Relaxed structures from a DFT study of a Si vacancy near the interface of HfO2/SiO2 on Si(110)

They can include metastable forms and reference structures, such as a clean host or a free molecule. Learned potentials proposed many of the starting structures, and made any amorphous part.

A periodic cell (H4Hf34O130Si121, charge -3, net moment 1 μB), relaxed in HSE06:
289
Lattice="10.8885 0 0 0 11.549 0 -0.6497 0.8591 35.8661" pbc="T T T"
Si 2.467 5.86 0.26
Si 6.793 7.984 0.339
Si 2.607 9.87 0.319
Si 6.826 3.97 0.412
Si 8.092 6 0.387
Si 1.236 7.911 0.379
Si 7.981 10.055 0.389
Si 2.659 2.157 0.536
Si 1.3 0.244 0.617
Si 6.578 0.398 0.576
Si 8.186 2.072 0.601
Si 1.181 3.964 0.715
Si 4.005 5.972 2.128
Si 5.431 4.074 2.333
Si 5.385 7.907 2.251
Si 10.771 7.924 2.329
Si 3.971 9.809 2.277
Si 9.391 9.871 2.313
Si 4.004 2.187 2.425
Si 9.411 5.969 2.376
Si 5.265 0.224 2.451
Si 10.819 0.196 2.495
Si 9.499 2.135 2.518
Si 10.795 4.07 2.663
Si 2.644 5.973 4.136
Si 1.244 7.889 4.249
Si 6.713 7.867 4.224
Si 2.603 9.807 4.225
Si 8.031 9.818 4.238
Si 6.732 0.228 4.292
Si 2.597 2.187 4.297
Si 6.748 4.08 4.29
Si 1.295 0.211 4.354
Si 8.114 2.154 4.408
Si 8.145 5.974 4.358
Si 1.271 4.109 4.585
Si 5.297 4.072 6.144
Si 3.93 6.003 6.122
Si 5.315 7.893 6.111
Si 3.981 9.824 6.144
Si 9.398 9.82 6.15
Si 5.313 0.217 6.154
Si 10.714 0.224 6.183
Si 3.947 2.135 6.2
Si 10.74 7.883 6.166
Si 9.608 2.315 6.294
Si 9.608 5.819 6.258
Si 0.558 4.088 6.96
Si 2.333 2.348 7.916
Si 2.347 5.782 7.898
Si 1.265 0.236 8.007
Si 8.051 5.978 8.025
Si 1.269 7.887 8.032
Si 6.642 7.871 8.031
Si 6.666 0.23 8.057
Si 8.059 2.144 8.087
Si 6.673 4.057 8.052
Si 2.576 9.834 8.052
Si 7.978 9.811 8.052
Si -0.014 4.068 9.809
Si 10.686 11.759 9.823
Si 5.196 0.267 9.895
Si 3.756 2.201 9.861
Si 5.253 4.033 9.94
Si 3.778 5.881 9.876
Si 9.449 5.931 9.901
Si 5.174 7.836 9.89
Si -0.15 7.895 9.916
Si 9.371 9.819 9.942
Si 9.45 2.197 9.999
Si 3.917 9.834 9.989
Si 6.816 4.02 11.748
Si 6.646 7.85 11.724
Si 1.111 11.752 11.708
Si 2.341 2.205 11.788
Si 8.069 5.989 11.752
Si 1.23 7.862 11.826
Si 7.959 9.822 11.845
Si 6.617 11.799 11.767
Si 8.089 2.059 11.923
Si 2.5 5.906 11.906
Si 2.493 9.849 11.911
Si 0.944 4.069 11.999
Si 5.132 0.433 13.545
Si 3.81 2.344 13.545
Si 5.355 4.096 13.491
Si 5.333 7.994 13.627
Si -0.182 11.699 13.635
Si 4.024 5.986 13.725
Si -0.126 7.784 13.705
Si 9.418 9.681 13.738
Si 4.062 9.924 13.677
Si 9.261 5.97 13.757
Si 9.19 1.904 14.05
Si 10.452 3.975 14.081
O 1.161 11.796 14.667
H 5.867 0.656 14.797
H 8.311 6.205 14.886
O 6.27 8.325 14.963
O 3.274 2.764 15.106
O 5.608 3.968 15.184
O 3.466 5.473 15.248
O 0.75 7.846 15.154
O 8.691 9.349 15.215
O 3.798 9.744 15.33
O 8.234 1.464 15.391
O 0.208 4.203 15.655
Si 4.074 4.036 15.779
Si 7.229 9.223 15.872
O 6.808 10.774 16.145
Si 1.181 11.519 16.229
Si 0.859 8.626 16.535
O 0.341 10.158 16.473
Si 7.586 0.584 16.582
Si 3.383 9.907 16.841
O 2.62 11.336 16.942
O 0.466 1.159 17.004
O 2.362 8.674 17.149
Si -0.162 4.485 17.167
O 7.176 8.485 17.32
O 4.006 3.935 17.398
O 9.378 5.378 17.366
O 6.515 1.42 17.514
O 8.743 11.664 17.645
O -0.072 7.985 17.677
O 1.025 5.231 18.003
O 10.387 3.175 18.061
O 4.463 9.902 18.065
Si 0.448 1.931 18.383
Si 8.622 5.751 18.708
O 7.03 5.875 18.657
O 1.907 2.315 19.004
Si 6.502 1.803 19.081
Hf 6.836 7.944 19.119
O 8.951 7.328 19.165
Si 10.459 7.992 19.218
O 7.289 3.166 19.346
Hf 3.623 3.712 19.286
Hf 9.108 11.139 19.462
O -0.121 1.015 19.638
Si 1.216 5.534 19.593
Si 4.189 9.482 19.614
O 4.992 2.062 19.732
O 4.753 7.91 19.655
O 2.803 5.569 19.833
O 7.689 9.627 19.862
O 7.247 0.623 19.964
O 0.547 6.97 19.995
O 10.35 9.428 19.962
O 8.969 4.994 20.101
O 2.704 9.784 20.127
O 0.552 4.37 20.496
O 4.989 4.777 20.482
Hf 6.965 4.558 20.711
O 5.197 10.144 20.693
Hf 1.591 1.474 21.05
O 6.657 6.716 21.016
O 2.981 2.948 21.113
Hf 4.462 6.635 21.383
O 9.011 11.286 21.522
Hf 6.886 10.757 21.552
O 3.151 12.029 21.772
Hf 4.571 2.099 21.939
Hf 10.068 4.678 21.924
O 3.069 7.963 22.022
O 0.702 11.199 21.982
O 6.363 3.066 22.061
O 9.514 7.445 22.108
Hf 2.463 9.997 22.123
Hf 9.96 9.432 22.213
O 8.041 5.026 22.525
O 7.761 9.211 22.576
O 5.641 12.003 22.613
O 9.432 2.89 22.698
O 0.998 2.15 22.821
O 3.381 5.58 22.79
Hf 7.694 7.125 22.8
O 0.923 8.781 22.93
O 0.495 5.56 22.995
O 5.576 7.402 23.104
Hf 10.122 0.876 23.225
Hf 1.767 6.982 23.441
O 3.739 2.886 23.707
Hf 7.558 2.912 23.741
O 3.764 10.021 23.751
O 8.225 0.99 23.893
O 9.77 10.492 23.88
O 5.955 4.682 24.456
Hf 3.99 4.829 24.518
Hf 4.851 8.491 24.616
O 6.258 10.124 24.632
Hf 4.953 11.679 24.562
Hf 1.896 2.286 24.731
O 8.309 6.714 24.748
O 6.038 1.869 24.799
O 3.309 7.116 24.832
O 0.188 1.138 25.004
O 3.118 0.774 25.256
O 2.074 4.267 25.264
O 0.676 6.795 25.364
Hf 8.259 10.537 25.401
O 7.928 3.522 25.643
Hf 7.128 5.448 26.013
O 5.845 7.087 26
O 9.656 9.186 25.975
Hf 9.782 7.315 26.112
O 8.9 12.007 26.47
O 3.881 5.408 26.65
O 4.48 9.225 26.598
O 5.233 11.806 26.63
Hf 6.421 2.35 26.74
Hf 1.746 5.665 26.803
O 1.59 2.046 26.889
O 7.341 9.865 27.071
Hf -0.098 12.068 27.053
O 4.396 2.566 27.213
O 8.573 6.127 27.32
Hf 3.242 0.802 27.419
O 6.216 4.276 27.412
O 1.728 10.831 27.385
Hf 4.442 7.332 27.464
O 0.142 4.676 27.576
O 2.428 7.531 27.614
Hf 5.693 10.204 27.914
O -0.148 7.43 27.977
Hf 1.106 9.033 28.292
Hf 4.394 4.184 28.449
O 6.836 1.637 28.5
O -0.435 1.767 28.472
O 2.455 4.542 28.471
O -0.5 10.453 28.497
Hf 1.027 3.045 28.73
O 5.343 8.496 28.929
Hf 9.763 5.684 28.992
O 4.891 6.064 29.032
O 4.282 11.439 29.012
O 2.626 1.828 29.268
O 8.259 4.615 29.723
O 8.048 11.298 29.653
Si 9.512 10.653 29.862
Si 7.317 1.159 29.955
O 0.198 4.374 30.131
O 1.724 8.931 30.09
O 4.67 3.297 30.342
O 9.216 9.195 30.384
Hf 4.105 1.141 30.61
O 8.335 2.195 30.625
O 9.706 6.765 30.633
Hf 5.358 7.222 30.653
O 6.031 0.904 30.885
O -0.482 11.514 30.877
Si 8.179 3.742 31.074
O 7.215 7.585 31.056
Si 8.78 7.92 31.255
O 3.98 8.391 31.361
Si 2.388 8.473 31.522
O 0.43 2.331 31.578
Si 0.066 3.915 31.708
O 4.844 5.593 31.702
Si 5.195 4.043 31.753
O 6.796 3.909 31.867
O 1.801 7.032 31.945
Si -0.207 0.924 32.139
O 9.4 4.091 32.095
O 3.333 11.755 32.126
O 1.128 4.652 32.656
O 2.007 9.526 32.66
O 9.011 8.314 32.793
O 4.457 3.112 32.858
O 9.328 1.162 32.966
O 0.914 11.816 33.059
Si 1.295 6.183 33.23
Si 2.31 11.03 33.167
O -0.198 6.576 33.645
Si 9.62 7.668 34.139
Si 4.419 3.082 34.514
O 2.271 6.403 34.502
Si 9.049 1.173 34.571
O 2.764 10.945 34.71
O 8.464 6.907 34.945
O 8.255 11.354 34.929
O 5.116 1.717 35.034
O 8.26 2.518 35.002
O 2.873 3.101 34.968
O 5.205 4.43 34.965
O -0.517 8.813 34.984
H 5.271 8.789 34.988
O -0.384 1.233 35.216
H -0.452 4.675 35.464

A periodic cell (H8Hf68O260Si243, charge +2), relaxed in HSE06:
579
Lattice="10.8885 11.549 0 -10.8885 11.549 0 -0.6497 0.8591 35.8661" pbc="T T T"
Si 2.366 5.872 0.197
Si -2.904 6.033 0.241
Si -8.344 9.865 0.248
Si 2.531 9.881 0.235
Si 2.387 17.41 0.169
Si 1.158 7.933 0.319
Si -4.214 8.005 0.262
Si 6.685 7.978 0.277
Si 7.88 10.045 0.34
Si 6.754 15.531 0.34
Si -2.883 17.563 0.305
Si 1.166 19.465 0.318
Si -3.042 10.073 0.364
Si -4.153 15.536 0.385
Si 6.495 11.948 0.522
Si -2.808 13.622 0.541
Si 8.102 13.618 0.506
Si -8.343 13.715 0.505
Si 2.571 13.694 0.461
Si 1.097 15.501 0.545
Si 1.077 3.975 0.626
Si -9.659 11.778 0.566
Si 1.212 11.786 0.559
Si -4.446 11.981 0.565
Si 3.881 5.963 2.113
Si 3.913 17.526 2.081
Si -1.58 6.013 2.223
Si -5.585 7.911 2.198
Si 5.274 7.912 2.2
Si -7.007 9.813 2.236
Si 3.878 9.815 2.212
Si -0.182 7.943 2.278
Si -1.575 9.877 2.264
Si -5.575 15.63 2.305
Si 5.34 15.631 2.261
Si -1.556 17.54 2.286
Si -0.168 19.474 2.287
Si -1.564 21.407 2.26
Si -1.444 2.109 2.407
Si -5.778 11.807 2.449
Si 5.165 11.774 2.388
Si -1.46 13.662 2.429
Si 3.916 13.743 2.372
Si -0.129 0.175 2.456
Si -0.248 4.101 2.525
Si -0.131 11.736 2.456
Si -7.059 13.792 2.462
Si -0.201 15.617 2.454
Si 2.587 17.55 4.113
Si -2.847 5.977 4.179
Si 2.529 6.013 4.154
Si -4.255 7.891 4.17
Si 6.608 7.891 4.158
Si 1.195 7.95 4.189
Si -8.32 9.807 4.207
Si -2.9 9.815 4.205
Si 2.576 9.838 4.186
Si 7.991 9.804 4.196
Si -4.261 11.744 4.241
Si 6.613 11.706 4.237
Si 7.939 13.68 4.194
Si -4.236 15.625 4.233
Si 6.638 15.643 4.217
Si -2.887 17.548 4.214
Si 1.184 19.456 4.21
Si -9.646 11.758 4.303
Si 1.24 11.758 4.305
Si -2.911 13.673 4.264
Si 2.534 13.728 4.263
Si 1.199 15.656 4.31
Si -8.496 13.822 4.38
Si 0.961 4.255 4.519
Si -1.314 5.843 5.977
Si 3.926 5.989 6.075
Si -5.591 7.879 6.093
Si -0.118 7.873 6.12
Si 5.283 7.907 6.093
Si -6.943 9.809 6.126
Si -1.535 9.791 6.133
Si 3.93 9.82 6.119
Si -5.615 11.749 6.141
Si 5.27 11.76 6.143
Si -6.955 13.701 6.146
Si 3.924 13.695 6.149
Si -5.599 15.62 6.142
Si 5.279 15.615 6.125
Si -1.538 17.529 6.141
Si 3.911 17.533 6.089
Si -1.561 21.325 6.142
Si -0.167 11.729 6.158
Si 10.753 11.694 6.166
Si 9.138 13.376 6.167
Si -1.525 13.669 6.178
Si -0.169 15.611 6.221
Si -0.144 19.429 6.151
Si -2.749 5.888 7.928
Si 2.611 6.032 8.039
Si -4.193 7.827 7.969
Si 6.602 7.875 8.028
Si 1.222 11.751 8.025
Si 6.643 15.615 8.039
Si -2.898 17.526 8.046
Si 1.219 7.933 8.057
Si -8.289 9.8 8.061
Si -2.904 9.794 8.05
Si 2.589 9.841 8.059
Si 7.974 9.793 8.072
Si -9.666 11.711 8.057
Si -4.257 11.746 8.054
Si 6.625 11.723 8.05
Si -8.29 13.625 8.057
Si -2.884 13.67 8.106
Si 2.573 13.685 8.068
Si -4.247 15.593 8.062
Si 1.206 15.6 8.139
Si 2.582 17.508 8.061
Si 1.228 19.443 8.062
Si 7.985 13.696 8.158
Si 1.45 4.059 8.401
Si -1.448 5.999 9.872
Si -5.583 7.845 9.906
Si 5.244 7.893 9.947
Si -0.187 11.729 9.865
Si -1.472 17.537 9.905
Si -0.187 23.247 9.887
Si -1.459 2.096 10.032
Si -0.129 7.926 9.968
Si -6.946 9.791 10.009
Si -1.537 9.82 9.967
Si 3.909 9.83 10.025
Si -5.619 11.734 9.963
Si 5.272 11.761 9.98
Si -1.484 13.669 10.015
Si 3.899 13.692 10.01
Si -5.574 15.572 10.003
Si 5.32 15.582 9.993
Si 3.924 17.478 10.02
Si -0.131 19.453 9.97
Si -1.539 21.343 9.981
Si -0.167 4.066 10.098
Si 3.918 5.918 10.06
Si -6.991 13.688 10.056
Si -0.157 15.615 10.072
Si 1.125 11.734 11.747
Si -2.787 5.991 11.761
Si -4.169 7.87 11.758
Si 6.699 7.867 11.775
Si -9.747 11.701 11.757
Si -4.226 11.769 11.846
Si 6.677 11.763 11.847
Si 2.375 13.718 11.841
Si -4.029 15.566 11.803
Si 6.864 15.571 11.787
Si -2.8 17.543 11.79
Si 1.249 7.871 11.874
Si -2.853 9.822 11.927
Si 8.033 9.814 11.94
Si -8.522 13.696 11.866
Si 1.249 19.401 11.877
Si 2.542 5.94 11.999
Si -8.34 9.812 11.955
Si 2.526 9.85 11.967
Si -2.782 13.6 11.976
Si 8.108 13.605 11.981
Si 2.557 17.48 11.98
Si 1.033 15.615 12.125
Si 1.052 4.055 12.156
Si -5.517 15.647 13.523
Si 5.384 15.65 13.515
Si -5.735 11.973 13.604
Si 5.158 11.985 13.596
Si -7.045 13.883 13.605
Si 3.847 13.895 13.583
Si -5.485 7.997 13.663
Si 5.386 8.006 13.677
Si -6.775 9.905 13.741
Si 4.106 9.923 13.742
Si -0.131 11.717 13.695
Si -0.127 23.251 13.698
Si -1.605 5.991 13.771
Si 4.079 6.005 13.805
Si -0.08 7.782 13.779
Si -1.396 9.692 13.834
Si -1.612 17.536 13.794
Si 4.086 17.553 13.79
Si -0.075 19.316 13.784
Si -1.393 21.225 13.842
Si -1.666 1.886 14.111
Si -1.673 13.442 14.111
Si -0.45 15.534 14.145
Si -0.463 3.985 14.157
O -9.654 11.878 14.655
O 1.232 11.874 14.655
H -2.621 6.201 14.839
H -4.995 12.234 14.838
H 5.891 12.238 14.835
O -4.503 8.331 14.928
O 6.369 8.336 14.941
H -2.604 17.748 14.883
O -7.593 14.332 15.119
O 3.304 14.339 15.102
O 0.825 7.785 15.175
O -5.255 15.503 15.183
O 5.645 15.502 15.175
O 0.831 19.32 15.181
O 3.513 5.47 15.282
O -2.131 9.333 15.265
O 3.528 17.023 15.272
O -2.136 20.872 15.269
O -7.018 9.666 15.357
O 3.867 9.698 15.36
O -2.646 13.02 15.389
O 8.25 13.015 15.387
O 0.232 4.231 15.645
O 0.234 15.776 15.643
Si -6.774 15.578 15.847
Si 4.124 15.58 15.836
Si -3.608 9.228 15.929
Si 7.276 9.228 15.935
O -4.034 10.789 16.089
O 6.857 10.792 16.089
Si -9.624 11.524 16.224
Si 1.254 11.53 16.226
O 0.437 10.141 16.332
O 0.447 21.683 16.318
Si 0.918 8.614 16.554
Si -3.266 12.127 16.628
Si 7.627 12.126 16.63
Si 0.922 20.156 16.555
Si -7.44 9.886 16.884
Si 3.442 9.899 16.888
O -8.175 11.331 16.888
O 2.699 11.34 16.902
O -10.371 12.668 17.015
O 0.508 12.682 17.006
Si -0.144 4.492 17.192
O 2.414 8.668 17.161
Si -0.146 16.042 17.187
O 2.415 20.211 17.17
O -1.503 5.366 17.342
O -3.705 8.488 17.337
O 7.181 8.493 17.344
O -1.504 16.919 17.34
O -6.833 15.464 17.427
O 4.06 15.463 17.416
O -4.347 12.961 17.52
O 6.549 12.964 17.519
O -2.09 11.641 17.624
O 8.802 11.639 17.625
O -0.057 8.035 17.67
O -0.061 19.592 17.671
O -0.468 3.144 18.007
O 1.041 5.253 17.981
O -0.473 14.7 18.011
O 1.039 16.804 17.978
O -6.368 9.906 18.089
O 4.517 9.912 18.09
Si 0.486 1.917 18.396
Si 0.482 13.471 18.392
O -3.841 5.892 18.63
O -3.841 17.442 18.63
Si -2.254 5.752 18.7
Si -2.254 17.302 18.699
O -8.95 13.857 19
O 1.936 13.861 18.994
O -1.905 7.327 19.143
Si -4.368 13.354 19.104
Si 6.525 13.355 19.105
O -1.904 18.876 19.146
Hf -4.034 7.938 19.181
Si -0.409 8.002 19.227
Hf -4.033 19.487 19.186
Si -0.409 19.552 19.229
O -3.585 14.722 19.329
O 7.309 14.722 19.332
Hf 3.659 15.265 19.342
Hf -7.231 15.264 19.352
Hf -1.763 11.133 19.49
Hf 9.125 11.132 19.494
O -0.102 1.009 19.634
Si 1.241 5.538 19.588
O -0.102 12.559 19.629
Si 1.242 17.087 19.584
O -6.111 7.91 19.665
O 4.778 7.913 19.665
Si -6.658 9.485 19.653
Si 4.231 9.488 19.654
O -5.873 13.604 19.745
O 5.017 13.606 19.741
O 2.826 5.563 19.811
O 2.827 17.11 19.804
O -3.164 9.625 19.867
O 7.725 9.626 19.873
O 0.588 6.983 19.969
O -0.508 9.441 19.957
O -3.615 12.166 19.958
O 7.275 12.166 19.96
O 0.59 18.533 19.968
O -0.508 20.989 19.961
O -1.897 4.987 20.079
O -8.145 9.809 20.13
O 2.743 9.809 20.129
O -1.898 16.535 20.078
O 0.566 4.368 20.462
O 0.566 15.92 20.462
O -5.871 16.338 20.502
O 5.018 16.338 20.499
Hf -3.895 4.554 20.722
O -5.639 10.132 20.718
O 5.249 10.135 20.72
Hf -3.895 16.102 20.721
O -4.183 6.727 21.004
O -4.183 18.276 21.005
Hf -9.273 13.005 21.071
Hf 1.615 13.008 21.065
O -7.884 14.494 21.125
O 3.004 14.496 21.117
Hf 4.494 6.651 21.425
Hf 4.496 18.199 21.425
O -1.849 11.291 21.523
O 9.04 11.29 21.526
Hf -3.968 10.769 21.597
Hf 6.921 10.77 21.602
O -7.711 12.03 21.8
O 3.176 12.033 21.795
Hf -0.793 4.658 21.921
Hf -0.793 16.212 21.92
O 3.094 7.973 22.022
O -10.163 11.199 21.985
O 0.724 11.201 21.981
Hf -6.295 13.651 21.984
Hf 4.592 13.655 21.979
O 3.095 19.52 22.021
O -1.339 7.458 22.095
Hf -8.397 9.997 22.145
Hf 2.489 10 22.143
O -4.496 14.612 22.056
O 6.392 14.614 22.058
O -1.34 19.003 22.095
Hf -0.89 9.44 22.23
Hf -0.89 20.986 22.233
O -2.81 5.035 22.512
O -2.812 16.583 22.512
O -3.095 9.214 22.585
O -5.227 12.004 22.626
O 5.66 12.01 22.625
O -3.095 20.762 22.589
O -1.442 2.883 22.702
O -1.441 14.435 22.698
O 1.014 2.158 22.817
O 3.399 5.582 22.788
Hf -3.147 7.128 22.807
O 1.014 13.709 22.813
O 3.401 17.13 22.788
Hf -3.149 18.676 22.808
O 0.952 8.786 22.941
O 0.953 20.333 22.942
O 0.519 5.553 22.977
O 0.521 17.102 22.98
O -5.277 7.397 23.099
O 5.61 7.398 23.098
Hf -0.75 12.434 23.236
Hf 10.14 12.43 23.24
Hf 1.78 6.98 23.448
Hf 1.783 18.527 23.45
O -7.133 14.445 23.715
O 3.756 14.446 23.713
O -7.099 10.015 23.763
O 3.785 10.019 23.759
Hf 7.575 14.45 23.753
Hf -3.313 14.454 23.75
O -1.096 10.497 23.889
O -2.656 12.529 23.878
O 8.231 12.525 23.879
O -1.095 22.043 23.892
O -4.913 16.235 24.448
O 5.977 16.232 24.452
Hf -6.878 16.393 24.529
Hf 4.013 16.393 24.529
Hf -6.004 8.486 24.624
Hf 4.88 8.489 24.62
O -4.603 10.119 24.632
O 6.28 10.123 24.629
Hf -5.916 11.671 24.578
Hf 4.964 11.675 24.574
O -2.558 6.723 24.75
Hf -8.976 13.847 24.734
Hf 1.908 13.852 24.73
O -2.555 18.268 24.749
O 3.333 7.108 24.829
O -4.839 13.419 24.799
O 6.052 13.416 24.806
O 3.337 18.657 24.829
O -10.688 12.703 25.007
O 0.195 12.708 25.004
O 2.089 4.278 25.266
O -7.754 12.326 25.255
O 3.126 12.331 25.25
O 2.092 15.831 25.267
O 0.688 6.801 25.357
Hf -2.609 10.532 25.412
Hf 8.275 10.533 25.413
O 0.691 18.353 25.358
O -2.941 3.516 25.649
O -2.944 15.068 25.647
Hf -3.741 5.442 26.012
O -5.027 7.081 26.002
O -1.19 9.202 25.994
Hf -3.745 16.995 26.009
O -5.029 18.634 25.997
O -1.205 20.744 25.994
Hf -1.091 7.327 26.113
Hf -1.09 18.871 26.116
O -1.993 12.02 26.471
O 8.901 12.018 26.469
O -6.379 9.227 26.598
O 4.5 9.226 26.588
O -5.632 11.806 26.639
O 5.237 11.803 26.633
O 3.891 5.414 26.654
Hf -4.451 13.898 26.742
Hf 6.441 13.892 26.748
O 3.894 16.965 26.657
Hf 1.754 5.678 26.801
Hf 1.754 17.232 26.804
O -9.286 13.6 26.882
O 1.597 13.605 26.879
Hf -10.984 12.072 27.049
Hf -0.098 12.075 27.047
O -3.523 9.848 27.08
O 7.357 9.864 27.085
O -6.485 14.113 27.208
O 4.408 14.111 27.209
O -2.302 6.132 27.324
O -2.307 17.683 27.326
O -9.154 10.834 27.375
O 1.731 10.837 27.373
Hf -7.637 12.348 27.406
Hf 3.243 12.352 27.404
O -4.665 15.828 27.404
O 6.232 15.821 27.41
Hf -6.429 7.338 27.466
Hf 4.452 7.337 27.458
O 0.145 4.677 27.574
O 2.44 7.546 27.605
O 0.141 16.23 27.573
O 2.446 19.095 27.609
Hf -5.17 10.205 27.916
Hf 5.702 10.21 27.909
O -0.128 7.419 27.979
O -0.126 18.966 27.983
Hf 1.113 9.042 28.27
Hf 1.119 20.59 28.272
Hf -6.49 15.738 28.427
Hf 4.395 15.739 28.42
O -0.42 1.762 28.482
O 2.459 4.559 28.473
O -0.493 10.468 28.491
O -4.068 13.207 28.521
O 6.832 13.154 28.509
O -0.422 13.309 28.484
O 2.456 16.112 28.475
O -0.492 22.008 28.49
Hf 1.039 3.051 28.693
Hf 1.034 14.605 28.689
O -5.543 8.505 28.946
O 5.322 8.511 28.937
Hf -1.118 5.678 28.974
O -6.601 11.434 29.012
O 4.275 11.437 29.01
Hf -1.128 17.226 28.979
O -5.99 17.617 29.033
O 4.905 17.613 29.036
O -8.259 13.381 29.262
O 2.627 13.389 29.26
O -2.633 4.631 29.732
O -2.85 11.313 29.661
O 8.063 11.295 29.703
O -2.646 16.182 29.74
Si -1.391 10.65 29.836
Si -1.356 22.204 29.856
Si -3.583 12.722 29.968
Si 7.311 12.702 29.97
O 0.193 4.338 30.141
O 1.726 8.952 30.083
O 0.18 15.883 30.138
O 1.746 20.516 30.08
O -1.711 9.177 30.309
O -6.229 14.849 30.339
O 4.676 14.844 30.32
O -1.623 20.742 30.39
O -1.155 6.753 30.641
Hf -5.532 7.227 30.64
Hf 5.351 7.24 30.631
Hf -6.791 12.686 30.579
Hf 4.095 12.691 30.576
O -2.56 13.752 30.646
O 8.323 13.75 30.639
O -1.169 18.296 30.647
O -0.499 11.472 30.901
O -4.867 12.467 30.907
O 6.02 12.457 30.901
O -0.438 23.052 30.877
O -3.674 19.144 31.021
Si -2.724 3.752 31.072
O -3.672 7.548 31.073
Si -2.732 15.303 31.079
Si -2.11 7.911 31.195
Si -2.11 19.463 31.21
O -6.904 8.389 31.397
O 3.975 8.396 31.392
Si 2.384 8.494 31.502
Si 2.393 20.043 31.498
O 0.43 2.327 31.677
Si 0.042 3.905 31.71
O 0.398 13.864 31.667
Si 0.032 15.448 31.707
Si -5.711 15.612 31.724
Si 5.186 15.603 31.709
O 4.82 17.146 31.709
O -6.053 17.161 31.71
O 1.777 7.059 31.949
O -4.116 15.451 31.892
O 6.782 15.462 31.883
O 1.773 18.606 31.921
O -1.508 4.089 32.114
O -7.597 11.793 32.135
O 3.267 11.804 32.124
Si -0.251 12.447 32.144
Si -11.099 12.454 32.14
O -1.515 15.645 32.119
O 1.08 4.671 32.685
O -1.855 8.362 32.732
O 1.983 9.53 32.664
O 1.082 16.215 32.667
O 1.997 21.071 32.67
O 4.423 14.67 32.823
O -1.923 19.856 32.773
O 9.287 12.651 32.941
O -6.487 14.706 32.854
O -1.634 12.666 32.954
Si -8.605 11.036 33.138
Si 2.26 11.046 33.129
O -10.026 11.795 33.138
O 0.833 11.793 33.134
Si 1.27 6.201 33.202
Si 1.276 17.748 33.178
O -0.189 6.626 33.728
O -0.18 18.175 33.71
Si -1.319 7.704 34.074
Si -1.323 19.223 34.099
Si 4.345 14.625 34.442
O 2.249 6.398 34.509
Si -1.969 12.723 34.518
Si 8.952 12.695 34.504
Si -6.559 14.664 34.472
O 2.267 17.957 34.474
O -8.139 10.942 34.709
O 2.735 10.954 34.696
O -2.516 6.934 34.844
O 8.15 11.336 34.903
O -2.787 11.375 34.922
O 8.146 14.044 34.927
O -2.775 14.069 34.948
O 2.807 14.629 34.935
O -2.478 18.437 34.917
H -5.786 8.845 34.955
O -0.659 8.849 35.015
H 5.137 8.806 34.952
O -5.891 13.293 35.042
O 5.031 13.264 35.013
O -8.091 14.686 34.993
O -5.789 16.005 34.984
O 5.1 15.972 34.962
O -0.655 20.384 35.017
O -0.537 1.234 35.267
O -0.562 12.8 35.269
H -0.51 16.179 35.287
H -0.592 4.667 35.417
